Computed values

We ran TASK on an extra carbon atom in an interstitial position near the SiO2/SiC(1-100) boundary (4H polytype) (1.1 Å inward from interface 1 in amorphous SiO2, bonded to 1 C + 1 O at q = +2 and to 1 O at q = -2) (remark: one site in one model; includes a wider rearrangement of the stack; its rebonding leaves an atom further out short of a bond; the same calculation in HSE06 missed its lab check) and found that its transition level above valence band of 4H-SiC (+1/0) is 1.12 eV and its transition level above valence band of 4H-SiC (0/-1) is 2.59 eV. We ran LAK on r²SCAN geometries on InAs (F-43m) with Zr on 3.12% of the In sites (5.6×10²⁰ cm⁻³) (periodic array of neutral dopants, at the undoped r2SCAN+rVV10 lattice, site symmetry 222, no spin-orbit coupling) (remark: not checked against measurements; another form is close in energy, and other methods may prefer it; dopant states pin the Fermi level, so the carrier count is an estimate) and found that its mean energy of the second-lowest majority-spin Zr d level in the conduction band (above the valence band edge) is 1.65 eV, its bottom of the second-lowest majority-spin Zr d level in the conduction band (above the valence band edge) is 1.61 eV, its top of the second-lowest majority-spin Zr d level in the conduction band (above the valence band edge) is 1.73 eV, its filling of the second-lowest majority-spin Zr d level in the conduction band is 0.0 % and its share on Zr of the second-lowest majority-spin Zr d level in the conduction band is 62 %. When an O atom (bonded to 1 Ga and 2 Zn; 2.69 Å from the defect) at an O vacancy with one H 4.0 Å away (charge -1; as H on metal; the missing O was bonded to 2 Ga and 2 Zn; the metals nearest to the vacant site are Ga at 1.3 Å, Zn at 1.8 Å, Zn at 2.1 Å, Zn at 3.2 Å and Zn at 3.4 Å) in gallium zinc oxide (amorphous, 1 Ga per 1 Zn) is calculated with r2SCAN (remark: such values missed their lab check; a learned potential made the glass; metals trap two of the electrons), the quadrupole coupling C_Q of ¹⁷O is 4.77 MHz and the field-gradient asymmetry η is 0.55. We ran r2SCAN on a N_Se center in 2H-tungsten(IV) selenide (2H polytype, at the measured lattice, charge -1, C3v symmetry, local vibrational mode: the 3rd highest of 3, mostly of atoms other than the defect's N, in a phonon gap) and found that its share of the mode's kinetic energy (on a W 2.02 Å from the defect's N, the highest in share of 3 such) is 0.21, its share of the mode's kinetic energy (on a W 2.02 Å from the defect's N, the 2nd highest in share of 3 such) is 0.19 and its share of the mode's kinetic energy (on a W 2.02 Å from the defect's N, the 3rd highest in share of 3 such) is 0.18. When wurtzite AlN co-doped with In (16.7% of cation sites) and Y (16.7% of cation sites) (stress-free, single Al32In8Y8N48 special quasirandom structure, lowest-barrier path found without constraints for polarization reversal in 48 formula units) is calculated with r²SCAN+rVV10 (remark: not checked against measurements), the switching barrier is 67.1 meV per formula unit. We ran r²SCAN+rVV10 on the reaction GeH3SiH3(g) → GeH3* + SiH3* (dissociative adsorption) at the two atoms of one dimer (bare Si and bare Si) on (001)-oriented Si with an otherwise H-saturated 2×1 surface reconstruction (slab area 2.36 nm² per cell) and found that its zero-point correction to the activation barrier (from the adsorbed state) is -0.07 eV, its zero-point correction to the transition-state energy (relative to the separated reactants) is -0.06 eV, its zero-point correction to the adsorption energy before reaction is 0.01 eV and its zero-point correction to the reaction energy (from the separated reactants to the product) is 0.03 eV. We ran HSE06-D3(BJ)//r²SCAN+rVV10 on the etch step Br2(g) → 2 Br (each on 1 Cu), with the surface's Cu-Cu formed, and Cu-Cu and Cu-Cu parted (Br2 breaking its Br-Br bond) on bare Cu2O(111) (1.24 nm² cell) (remark: its electronic state is in doubt; the surface is metastable, as it has a lower form) and found that its computed gap of the thin slab with its surface states (with the products adsorbed) is 0.67 eV. When the Mg_In-N_O complex in bixbyite diindium trioxide [Ia-3] (charge +2, spin 1, on the In site with 6 O at a mean 2.19 Å, about C1 symmetry, nucleus: In with 5 O at 2.10 to 2.18 Å and 1 N at 2.51 Å, 2.51 Å from the atom with the most spin) is calculated with r²SCAN on HSE06 geometries (remark: the isotropic part lacks core polarization), the isotropic ¹¹⁵In hyperfine coupling a is -5.16 MHz and the axial ¹¹⁵In hyperfine coupling b (A∥ = a + 2b) is 6.26 MHz. When carbon-vacancy-assisted migration of carbon-site antimony in diamond (carbon) (path: the lowest for long-range travel, charge -1) is calculated with r2SCAN (remark: depends on the cell's size; this method missed its lab check), the lowest principal value of the saddle's elastic dipole less the ground state's orientation average (positive if it expands the crystal) is -28.0 eV, the middle principal value of the saddle's elastic dipole less the ground state's orientation average (positive if it expands the crystal) is 29.0 eV and the highest principal value of the saddle's elastic dipole less the ground state's orientation average (positive if it expands the crystal) is 49.7 eV. We ran PBEsol on HSE06 geometries on As on N's site next to F on N's site in wurtzite GaN [P63mc] (charge +1, spin 1/2, about C1 symmetry, nucleus: N with 4 Ga at 1.92 to 1.96 Å, 3.37 Å from the atom with the most spin, mean of 2 alike) (remark: this charge is never the stable one) and found that its isotropic ¹⁴N hyperfine coupling a is 17.9 MHz, its axial ¹⁴N hyperfine coupling b (A∥ = a + 2b) is 2.88 MHz and its net spin on the atom (in its Voronoi cell) is 0.063 electrons. When an In atom (with a share of the trapped electrons; neighbours O at 2.14, 2.23, 2.23 and 2.32 Å; nearest metal In at 2.97 Å; 1.98 Å from the defect) at an O vacancy holding one H (charge -1; as H on metal; the missing O was bonded to 3 In and 1 Zn; nearest metals In at 1.6 Å, In at 2.0 Å, Zn at 2.1 Å, In at 2.7 Å and In at 3.4 Å) in amorphous In-Ga-Zn oxide (In:Ga:Zn = 5:1:3) is calculated with r2SCAN (remark: a learned potential made the glass; it may ionize in a larger cell; metals trap two of the electrons, and in HSE06 such forms are almost never as stable as charge +1), the gain of s electrons in the atom's sphere (relative to the same atom without the defect) is 0.09. We ran r2SCAN on the Mg_In-P_In complex in zinc-blende indium monophosphide [F-43m] (charge -1, C1 symmetry, local vibrational mode: the highest of 14 found about its light atoms) (remark: further local modes may be missing) and found that its harmonic wavenumber is 413 cm-1 and its harmonic wavenumber (64-site cell, one k-point) is 415 cm-1. We ran r2SCAN on interstitial Ni at the threading screw (c-type) dislocation in aluminium nitride (AlN) [P63mc] (b = [0001], line direction [0001], lowest-energy core found, one defect every 10.0 Å along the line) and found that its distance from Ni to its nearest atom (at the core, charge 0) is 1.92 Å, its Löwdin charge of Ni (at the core, charge 0) is 0.79 e, its distance of its best site from the core's centre (charge 0) is 0.5 Å and its excess Voronoi volume of its best site in the clean core (charge 0) is 9.7 %. When the reaction HCl* → Cl* + H* on Si-terminated TaSi2(10-12) precovered with 5.2 Cl per nm² (1.53 nm² cell) is calculated with RPBE//rev-vdW-DF2, the activation barrier from the adsorbed reactant is 0.43 eV, the reverse activation barrier from the separately adsorbed products is 1.61 eV and the energy of the transition state less that on the clean surface, both relative to the gas is 0.22 eV. When the gas-phase protolysis Pt(MeCp)(CH3)3 + N2H4 → Pt(NH2NH)(MeCp)(CH3)2 + CH4 is calculated with ωB97M-V//ωB97X-D3(BJ) (remark: this method missed its lab check on transition metals' reaction enthalpies), the Gibbs energy of reaction at 100 °C and 1 bar is 14.8 kJ/mol, the Gibbs energy of reaction at 200 °C and 1 bar is 18.0 kJ/mol, the Gibbs energy of reaction at 300 °C and 1 bar is 21.1 kJ/mol and the Gibbs energy of reaction at 400 °C and 1 bar is 24.2 kJ/mol. When wurtzite AlN with Mg on 16.7% of the cation sites and Si on 16.7% of the cation sites ((0001) film at -1% biaxial strain, one quasi-random Al32Mg8Si8N48 cell) is calculated with r²SCAN+rVV10, the mean in-plane stress (positive if tensile) is -4.7 GPa. When the elementary step HCOOH* → COOH* + H* on (CH3)3CN-covered Mo(110) with 1.7 preadsorbed (CH3)3CN per nm² (cell cross-section 1.75 nm^2) is calculated with rev-vdW-DF2, the C-H distance in the transition state (breaking bond) is 1.43 Å, the magnitude of the transition state's imaginary frequency (rigid slab) is 592 cm-1, the net Bader charge on the adsorbate in the transition state is -1.00 e and the zero-point correction to the forward barrier is -0.14 eV. We ran HSE06-D3(BJ)//r²SCAN+rVV10 on the reaction O-H* + FeCp2 → O-Fe(C5H5)* + CpH (first ligand exchange) on α-cristobalite SiO2(101) with 4.9 single Si-OH groups per nm² (periodic surface cell, 1.63 nm²) (remark: r2SCAN+rVV10 missed its lab check on barriers; a higher saddle may lie on the way; a spin crossing wasn't calculated; a structure isn't fully relaxed; its electronic state is in doubt; the path was followed in a higher electronic state) and found that its activation barrier (from the adsorbed state) is 1.97 eV, its transition-state energy (relative to the separated reactants) is 1.19 eV, its reverse barrier (from the adsorbed products) is 0.85 eV and its overall barrier (largest rise from any state to a later one, desorption included) is 1.97 eV. We ran HSE06 on the Ga_Al-Zn_Al complex in alpha-aluminum(III) oxide [R-3c] (charge +1, spin 1, about C1 symmetry, nucleus: O with 3 Al at 1.87 to 1.96 Å and 1 Zn at 1.92 Å, 2.76 Å from the atom with the most spin) (remark: HSE06, which gave the structure, may spread the hole too far) and found that its isotropic ¹⁷O hyperfine coupling a is -11.3 MHz, its axial ¹⁷O hyperfine coupling b (A∥ = a + 2b) is -14.1 MHz, its quadrupole coupling eQVzz/h of ¹⁷O is -4.54 MHz, its field-gradient asymmetry η is 0.73, its net spin on the atom (in its Voronoi cell) is 0.166 electrons and its net s spin on the atom (in its PAW sphere) is 0.004 electrons. When a bilayer of MoSiGeN4 (N-Si-N-Mo-N-Ge-N from the bottom) sliding from AbBcBbA BaAcAaB to AbBcBbA CbBaBbC stacking (site order: bottom to top, uppercase = anion) is calculated with r²SCAN+rVV10 (remark: not checked against measurements), the sliding barrier (out of AbBcBbA CbBaBbC stacking) is 1.15 meV per unit cell and the peak interlayer shear stress (out of AbBcBbA BaAcAaB stacking) is 1234 MPa. We ran harmonic transition-state theory on rev-vdW-DF2 on Al(CH3)2Cl* → Al(CH3)2* + Cl* on Al/Ni-terminated NiAl(110) with 3.2 preadsorbed PF3 per nm² (cell cross-section 0.94 nm^2) (remark: this method missed its lab check on clean surfaces' barriers; no saddle was found on the path; may be too fast, as any rise to the separated fragments isn't counted) and found that its log10 of the reaction probability per collision from the gas (300 °C, if the layer doesn't block it) is -0.2. When a near-interface As dangling bond in Al2O3/In0.5Ga0.5As(110) with two As-Ga back bonds and one As-In back bond (1.1 Å into the In0.5Ga0.5As from interface 2, the lower (110) face of In0.5Ga0.5As against Al2O3, total charge 0, reaction: As-H → bare As + H on a nearby anion) is calculated with r2SCAN (remark: one path at one site in one model; an end point may not be fully relaxed; the climb out of an intermediate well exceeds this barrier; more than one step, with one saddle converged; not checked against measurements), the reverse barrier is 0.72 eV. When an extra H atom in amorphous Ru70Ta30 (in one cell, at the highest saddle of the easiest endless path, with nearby atoms Ru 1.70, Ru 1.76, Ta 1.98 Å away) is calculated with r2SCAN (remark: a learned potential made the glass), the Bader charge of H is -0.30 e, the rough partial volume of H is 3.1 Å³ and the largest displacement of a host atom (one of Ta) is 0.35 Å. We ran r2SCAN on the Cu-Cl pair (Cu on Ru's site and Cl off-centre on a vacant Ru site) in Ru [P63/mmc] (96-site supercell, 2.73 Å apart, on lattice sites 2.65 Å apart, sharing 2 host neighbours, Cl beside 4 Ru) (remark: this method missed its lab check on indium's pairs in Cu and Ag; may include binding to the vacancy beside Cl) and found that its binding energy (positive if they attract) is 0.395 eV.